First-principles data

Calculations on the initial uptake of HfCl4 after the inhibitor pyridine (100 Pa; a full layer wherever it stays) on clean Mo(110) compared with amorphous SiO2 with an OH density of 4.1 nm⁻² (P_prec = 10 Pa) with transition-state theory on optB88-vdW//r2SCAN+rVV10 (no better than guessing on published processes) (remark: r2SCAN+rVV10 missed its lab check on sticking probabilities; first steps on ideal surfaces, not a film's selectivity; one patch of a glass that a learned potential made; the limits are for a further step that takes 1 s or no time; the slab has a lower form; this approach missed its lab check on selectivity) yield a lower limit of the common logarithm of the Mo(110)-to-SiO2 uptake-rate ratio at 150 °C of -16.6, a lower limit of the common logarithm of the Mo(110)-to-SiO2 uptake-rate ratio at 250 °C of -16.7, a lower limit of the common logarithm of the Mo(110)-to-SiO2 uptake-rate ratio at 350 °C of -16.7, a maximum log10 ratio of uptake rates, Mo(110) over SiO2, at 150 °C (upper bound) of -13.0, a maximum log10 ratio of uptake rates, Mo(110) over SiO2, at 250 °C (upper bound) of -11.3 and a maximum log10 ratio of uptake rates, Mo(110) over SiO2, at 350 °C (upper bound) of -10.1.